DFT results

When the mercury cobalt sulfide HgCoS2 (space group R-3m) is calculated with LDA, the lowest optical phonon at the zone centre (negative if imaginary) is 27.50 cm⁻¹.
We ran BEEF-vdW on AlB2-type B2Cr (+3% biaxial strain in the (0001) plane) (remark: doubtful) and found that its lowest optical phonon at the zone centre (negative if imaginary) is 407.0 cm⁻¹.
When the chromium aluminum nitride Cr3AlN2 (space group P63/mmc) is calculated with SevenNet-l3i5 (machine-learned potential), the lowest optical phonon at the zone centre (negative if imaginary) is -223.0 cm⁻¹.
We ran SevenNet-l3i5 (machine-learned potential) on Ti4AuAl3 intermetallic (space group P4/mmm) and found that its lowest optical phonon at the zone centre (negative if imaginary) is 63.34 cm⁻¹.
We ran MACE-MPA-0 (machine-learned potential) on Fe2Co2Ni5 intermetallic (space group C2/m) and found that its lowest optical phonon at the zone centre (negative if imaginary) is 158.0 cm⁻¹.
We ran PBEsol on Cs2AgCuTe2 (space group P-6m2) and found that its lowest optical phonon at the zone centre (negative if imaginary) is 35.76 cm⁻¹.
When Kr (space group P63/mmc) (+2% uniaxial strain along [1-100], other dimensions held) is calculated with SevenNet-0+D3(BJ) (machine-learned potential), the lowest optical phonon at the zone centre (negative if imaginary) is 27.28 cm⁻¹.
We ran r2SCAN on RuNi3Al4 (space group P4/mmm) and found that its lowest optical phonon at the zone centre (negative if imaginary) is 164.9 cm⁻¹.